{"formula": "Sn3Te", "sg": "P4/mmm, no. 123", "case": "antimony dopant on a tin site (next to 4 Sn and 2 Te), 1-in-24 replacement", "xc": "r2SCAN+SOC", "remark": "doubtful: it includes the strain energy of another functional's geometry", "substitution energy E_sub [eV]": 0.09}